DFT results

TiN(111), with a full layer of NH in the places of the next N, bis(cyclopentadienyl)ruthenium adsorbed, 0.93 nm² cell by optB88-vdW//r²SCAN+rVV10 (remark: not checked against measurements) → molecular adsorption energy (negative if bound) -0.71 eV